{"formula": "Ag3 I6 Mn1 O18", "sg": "P-1, #2", "xc": "r2SCAN shifted to the HSE06 gap", "refractive index at 589 nm (at 7° from b)": 2.11, "refractive index at 589 nm (at 35° from a)": 2.22, "refractive index at 589 nm (at 29° from c)": 2.33}
{"formula": "Mg-Hf-In compound Mg₂HfIn", "sg": "P4/mmm, #123", "xc": "DFT-r2SCAN", "electrons per atom (filled shells, Hf 5d)": 3.6, "band centre from the Fermi level (filled shells, Hf 5d) [eV]": -1.55, "electrons per atom (filled shells, In 5s)": 1.3, "band centre from the Fermi level (filled shells, In 5s) [eV]": -6.06, "electrons per atom (filled shells, In 5p)": 3.1, "band centre from the Fermi level (filled shells, In 5p) [eV]": -2.58}
{"formula": "AcTeBr", "sg": "Pnma", "xc": "DFT-HSE06", "calculated least direct gap [eV]": 1.73, "calculated band gap with spin-orbit coupling [eV]": 1.46, "calculated least direct gap with spin-orbit coupling [eV]": 1.46}
{"formula": "B21 H18 K1", "sg": "C2, #5", "xc": "DFT-r2SCAN", "mean Bader basin volume (K) [Å³]": 22.7, "mean Bader basin volume (B) [Å³]": 6.6, "mean Bader basin volume (H) [Å³]": 11.3}
{"formula": "Sc2Ir5GeB2", "sg": "P4/mbm", "xc": "DFT-r2SCAN", "mean Bader basin volume (Sc) [Å³]": 9.3, "mean Bader basin volume (Ir) [Å³]": 17.9, "mean Bader basin volume (Ge) [Å³]": 12.3, "mean Bader basin volume (B) [Å³]": 6.8}
{"formula": "C14H10O2N4", "sg": "P-1", "xc": "r2SCAN+rVV10", "calculated least direct gap [eV]": 3.22}
{"formula": "Zr-Co-Sn compound ZrCo₄Sn", "sg": "F-43m, #216", "xc": "DFT-r2SCAN", "nearest neighbours (Co–Co) [Å]": 2.42, "nearest neighbours (Zr–Co) [Å]": 2.87, "nearest neighbours (Co–Sn) [Å]": 2.88}
{"formula": "FeNi4Rh4", "sg": "I4/mmm", "xc": "DFT-r2SCAN", "mean Bader basin volume (Fe) [Å³]": 9.9, "mean Bader basin volume (Ni) [Å³]": 10.8, "mean Bader basin volume (Rh) [Å³]": 14.6}